Calculated properties

When PdPtAu2 in R3m is calculated with DFT-r2SCAN, the mean Bader charge (Pd) is 0.04 e, the mean Bader charge (Pt) is -0.07 e and the mean Bader charge (Au) is 0.01 e. We ran r²SCAN+rVV10 on As1 K2 P2 in Fmmm and found that its calculated band gap is 0.78 eV. We ran DFT-r2SCAN on Ca1 Pd1 Y2 in Cmcm and found that its field gradient Vzz (Pd) is 7.97 ×10²¹ V/m², its field gradient's asymmetry (Pd) is 0.19, its quadrupole coupling size (Pd) is 127 MHz and its highest NQR line (Pd) is 37.9 MHz. We ran DFT-r2SCAN on Ge1 Ru4 Zn2 Zr1 in P4/mmm and found that its absorption of a small sphere in water (400 to 700 nm) is 12 μm²/μm³ and its absorption of a small sphere in water (700 to 1350 nm) is 7.0 μm²/μm³. When Ga1 Ti2 V1 in P4₂/mmc is calculated with DFT-r2SCAN, the nearest neighbours (Ti–Ti) is 2.47 Å, the nearest neighbours (V–V) is 2.51 Å and the nearest neighbours (V–Ga) is 2.79 Å. When Au2 Ca1 Mg4 in P4₂/mnm is calculated with DFT-r2SCAN, the unscreened plasma energy of free electrons is 5.03 eV, the least unscreened plasma energy over polarisations is 4.55 eV, the lowest plasmon is 9.14 eV, the plasmonic quality −ε1/ε2 at 633 nm is 1.3, the sunlight absorbed by an opaque piece is 23 % and the daylight through a 10 nm film is 28 %. We ran DFT-r2SCAN on Mo6 V1 W1 in P4/mmm and found that its interband ε2 (3 eV) is 23 and its interband ε2 (5 eV) is 20. When Ag2ZnGeTe4 in I-42m is calculated with r²SCAN+rVV10, the electrons per atom (filled shells, Ge 4p) is 2.4, the electrons per atom (filled shells, Te 5s) is 1.8, the band centre from the Fermi level (filled shells, Te 5s) is -11.61 eV, the electrons per atom (filled shells, Te 5p) is 4.6 and the band centre from the Fermi level (filled shells, Te 5p) is -3.00 eV. When Na2PbSnF6 in R3 is calculated with DFT-r2SCAN, the field gradient Vzz (Pb) is -27.1 ×10²¹ V/m², the field gradient's asymmetry (Pb) is 0.00, the field gradient Vzz (Sn) is -22.4 ×10²¹ V/m² and the field gradient's asymmetry (Sn) is 0.00. We ran r²SCAN shifted to the HSE06 gap on Na4 S5 Si2 in P1̄ and found that its refractive index at 589 nm (perpendicular to the ac plane) is 2.05, its refractive index at 589 nm (at 3° from a) is 2.16 and its refractive index at 589 nm (at 17° from c) is 2.19. When Am2 I3 O1 in C2/m is calculated with r²SCAN+rVV10, the nearest neighbours (Am–O) is 2.31 Å and the nearest neighbours (Am–I) is 3.17 Å. We ran DFT-r2SCAN on Fe2 P2 Zr1 in I4/mmm and found that its net moment is 0.00 μB per atom.